In-Ga-O in the amorphous phase (In:Ga at. ratio 2:1), O atom (bonded to 3 In; to 4 In without the defect; 3.01 Å from the defect) at interstitial H (charge -1; as a hydroxyl; nearest metals In at 2.5 Å, Ga at 2.7 Å, In at 2.8 Å, In at 2.8 Å and Ga at 2.9 Å); DFT (r2SCAN) (remark: such values missed their lab check; a learned potential made the glass; it may ionize in a larger cell; metals trap two of the electrons, and in HSE06 such forms are almost never as stable as charge +1; includes a lasting rearrangement of the glass); ¹⁷O QCC (C_Q) 5.19 MHz; η (EFG) 0.66
a-In–Ga–Zn–O with cation ratio In:Ga:Zn = 2:1:2, O atom (bonded to 2 In and 2 Zn at 1.99 to 2.21 Å), pristine structure from quench run 5; LAK on r²SCAN geometries (remark: such values missed their lab check; a learned potential made the glass); ¹⁷O QCC (C_Q) 2.23 MHz
a-In–Ga–Zn–O with cation ratio In:Ga:Zn = 1:4:1, O atom (bonded to 2 In, 1 Ga and 1 Zn; 3.29 Å from the defect) at interstitial H (charge -1; as a hydroxyl; nearest metals Ga at 2.4 Å, Ga at 2.5 Å, Ga at 2.6 Å, Ga at 3.0 Å and In at 3.1 Å); LAK on r²SCAN geometries (remark: such values missed their lab check; a learned potential made the glass; metals trap two of the electrons, and in HSE06 such forms are almost never as stable as charge +1; the sign means little, as η is near 1); ¹⁷O QCC (C_Q) -1.87 MHz
a-In–Ga–Zn–O with cation ratio In:Ga:Zn = 2:3:1, O atom (bonded to 2 In and 1 Ga at 1.81 to 2.12 Å), pristine structure from quench run 4; LAK on r²SCAN geometries (remark: such values missed their lab check; a learned potential made the glass); ¹⁷O QCC (C_Q) 4.19 MHz
amorphous Ga-Zn oxide (Ga:Zn = 1:1), O atom (bonded to 2 Ga and 1 Zn; 2.85 Å from the defect) at an O vacancy holding one H (charge -1; as H on metal; the missing O was bonded to 2 Ga and 1 Zn; nearest metals Zn at 1.7 Å, Ga at 1.7 Å, Ga at 2.1 Å, Zn at 3.4 Å and Ga at 3.5 Å); HSE06 on r²SCAN geometries (remark: such values missed their lab check; a learned potential made the glass; metals trap two of the electrons); ¹⁷O QCC (C_Q) 5.44 MHz
amorphous-phase Ga2O3, O atom (bonded to 3 Ga; 2.72 Å from the defect) at an O vacancy holding one H (charge +1; as H on metal; the missing O was bonded to 3 Ga; nearest metals Ga at 1.7 Å, Ga at 1.9 Å, Ga at 2.3 Å, Ga at 3.0 Å and Ga at 3.7 Å); LAK on r²SCAN geometries (remark: such values missed their lab check; a learned potential made the glass); ¹⁷O QCC (C_Q) 4.40 MHz
Ga-Zn-O in the amorphous phase (Ga:Zn at. ratio 2:1), O atom (bonded to 2 Ga and 1 Zn; 2.92 Å from the defect) at an O vacancy holding one H (charge -1; as H on metal; the missing O was bonded to 3 Ga; nearest metals Ga at 1.5 Å, Ga at 1.7 Å, Ga at 2.1 Å, Zn at 3.6 Å and Ga at 3.6 Å); DFT (r2SCAN) (remark: such values missed their lab check; a learned potential made the glass; metals trap two of the electrons; the sign means little, as η is near 1); ¹⁷O QCC (C_Q) 4.83 MHz; η (EFG) 0.99
amorphous In-Ga-Zn oxide (In:Ga:Zn = 3:2:1), O atom (bonded to 1 In, 1 Ga and 1 Zn at 1.84 to 2.13 Å), defect-free, quenched sample 5; r²SCAN with semicore states (remark: such values missed their lab check; a learned potential made the glass); ¹⁷O QCC (C_Q) -4.54 MHz
Ga-Zn-O in the amorphous phase (Ga:Zn at. ratio 1:2), O atom (bonded to 1 Ga and 2 Zn; 3.38 Å from the defect) at interstitial H (charge -1; as H on metal; nearest metals Zn at 1.7 Å, Zn at 1.7 Å, Zn at 2.6 Å, Ga at 2.7 Å and Zn at 2.7 Å); LAK on r²SCAN geometries (remark: such values missed their lab check; a learned potential made the glass; usually not the lowest form at this charge); ¹⁷O QCC (C_Q) 4.59 MHz
In-Zn-O in the amorphous phase (In:Zn at. ratio 1:3), O atom (bonded to 2 In and 2 Zn at 1.98 to 2.12 Å), pristine structure from quench run 5; LAK on r²SCAN geometries (remark: such values missed their lab check; a learned potential made the glass); ¹⁷O QCC (C_Q) -2.09 MHz
In-Zn-O in the amorphous phase (In:Zn at. ratio 2:1), O atom (bonded to 3 In and 1 Zn; to 2 In and 1 Zn without the defect; 3.61 Å from the defect) at an O vacancy holding two H (charge +2; as one H on metal and a hydroxyl; the missing O was bonded to 2 In and 2 Zn; nearest metals Zn at 2.2 Å, In at 2.2 Å, Zn at 2.3 Å, In at 2.6 Å and In at 2.9 Å); DFT (r2SCAN) (remark: such values missed their lab check; a learned potential made the glass; includes a lasting rearrangement of the glass); ¹⁷O QCC (C_Q) 3.43 MHz; η (EFG) 0.75
In-Ga-O in the amorphous phase (In:Ga at. ratio 1:5), O atom (bonded to 3 Ga; 2.52 Å from the defect) at an O vacancy with one H 3.0 Å away (charge -1; as H on metal; the missing O was bonded to 3 Ga; the metals nearest to the vacant site are Ga at 1.4 Å, Ga at 1.7 Å, Ga at 2.2 Å, Ga at 3.5 Å and Ga at 3.5 Å); HSE06 on r²SCAN geometries (remark: such values missed their lab check; a learned potential made the glass; metals trap two of the electrons, and in HSE06 such forms are almost never as stable as charge +1; includes a lasting rearrangement of the glass); ¹⁷O QCC (C_Q) 4.52 MHz